Computed values

Q: What does hybrid DFT (HSE06) give for a neutral C(i) center in Ba4CaSn3O12 (#229) (40-atom cell, μ_i = μ_i(pure element)) (remark: doubtful: it includes the strain energy of another functional's geometry)?
A: The defect formation energy is -8.46 eV.

Task: estimate the DFT (PBEsol) result for La4BiAsSe2 (#10).
Answer: energy of formation -1.66 eV/atom

Task: estimate the DFT (PBEsol) result for a Sn(Bi) center in Bi2MoO6 (#136) (with 12.5% tin) (remark: doubtful: the moment doesn't fit the electron count, so bands are partly filled on this k-mesh).
Answer: net spin moment of the cell 0.555 μB and largest spin moment on one atom 0.119 μB

Q: What does PBEsol+DMFT give for Ta substituting for Co in CsCl-type CoSi (Pm-3m) (1 in 16)?
A: The largest lasting moment of a d shell in the paramagnet is 0.363 μB and the largest instantaneous moment of a d shell is 1.336 μB.

Task: estimate the TASK result for a (10-10) slab of CaSn2 (roughly 12 Å in thickness, outermost Sn sites occupied by Pb).
Answer: density of states within about 0.2 eV of the Fermi level 0.316 states/eV per atom

Q: What does DFT (r2SCAN) give for the (100) face of AgAl3 (#129) (5.7 Å thick film)?
A: The surface energy is 0.83 J/m2.

Q: What does hybrid DFT (HSE06) give for a Na(Cr) center in C15 NbCr2 (#227) (substitution level 1/16)?
A: The density of states within about 0.4 eV of the Fermi level is 0.502 states/eV per atom.

Task: estimate the r2SCAN+rVV10 result for a neutral Ag-on-Pt antisite in ScPt2Ag (I4/mmm) (32-atom cell, from the pure elements).
Answer: defect formation energy 1.08 eV